Computed values

monolayer MoS$_2$ with an adsorbed Ru_4 cluster, putative global minimum, unreacted with the surface by r2SCAN+rVV10 (remark: this method missed its lab check; rests on an intact structure that is metastable against reacting with the surface) => E_2 + E_2 − E$_N$ (adsorbed clusters, N the total number of atoms) 2.82 eV